Simulation summary

Formula & Symmetry & System & Method & Remark & Seebeck coefficient S at T = 900 K and doping concentration 1e+18 cm⁻³ [uV/K] & Seebeck coefficient S at T = 900 K and doping concentration 1e+19 cm⁻³ [uV/K] & Seebeck coefficient S at T = 900 K and doping concentration 1e+20 cm⁻³ [uV/K] & Seebeck coefficient S at T = 900 K and doping concentration 1e+21 cm⁻³ [uV/K] \\
\hline
Ca$_{2}$Hf$_{7}$O$_{16}$ & R$\bar{3}$, #148 & electron carriers & r2SCAN with spin–orbit coupling & - & -791 & -592 & -394 & -194 \\
K3BP2 & C2/c & holes & HSE06 with spin–orbit coupling & - & 749 & 551 & 354 & 167 \\
two-layer pseudowollastonite (CaSiO3) & C2/c & holes & HSE06 with spin–orbit coupling & - & 811 & 613 & 414 & 217 \\
Zn2Ge2AsP3 & C2 & holes & HSE06 with spin–orbit coupling & - & 656 & 459 & 270 & 114 \\
Bi6O8S & R-3 & electrons & r2SCAN with spin–orbit coupling & - & -658 & -460 & -265 & -89 \\
PtGeS & Pca21 & holes & r2SCAN with spin–orbit coupling & The undoped crystal's own electrons and holes change the coefficient by 10 μV/K or more up to 10¹⁸ per cm³ at 900 K, and the second set's often at heavier doping and lower temperature too. Those values hang on the gap, and on giving electrons and holes the same relaxation time. r2SCAN usually makes a gap too narrow. HSE06 gives these bands a gap of 1.39 eV & 622 & 533 & 339 & 156 \\
TlTmSe$_{2}$ & R$\bar{3}$m, #166 & electron carriers & DFT-HSE06 & - & -720 & -522 & -325 & -148 \\
Pb$_{2}$O(CO$_{3}$) & P2$_{1}$2$_{1}$2$_{1}$, #19 & p-type transport & r2SCAN with spin–orbit coupling & - & 766 & 568 & 370 & 174 \\
Li$_{5}$AlS$_{4}$ & P2$_{1}$/m, #11 & p-type transport & HSE06 with spin–orbit coupling & - & 712 & 514 & 320 & 154 \\
double perovskite La$_{2}$MgSnO$_{6}$ & - & electron carriers & r2SCAN with spin–orbit coupling & - & -603 & -405 & -217 & -73 \\
SrTiN$_{2}$ & P4/nmm, #129 & p-type transport & HSE06 with spin–orbit coupling & - & 772 & 574 & 376 & 186 \\
CaBi$_{2}$O$_{4}$ & C2/c, #15 & electron carriers & DFT-HSE06 & - & -684 & -486 & -291 & -106 \\
Ti(PO4)F & C2/c & holes & HSE06 with spin–orbit coupling & - & 857 & 659 & 461 & 264 \\
Ga$_{3}$AsTe$_{2}$Se & Cm, #8 & electron carriers & HSE06 with spin–orbit coupling & - & -565 & -371 & -198 & -75 \\
HfO2 & Pbca & holes & HSE06 with spin–orbit coupling & - & 780 & 582 & 383 & 184 \\
SrCaGaGeN & P21/m & holes & HSE06 with spin–orbit coupling & - & 199 & 294 & 187 & 54 \\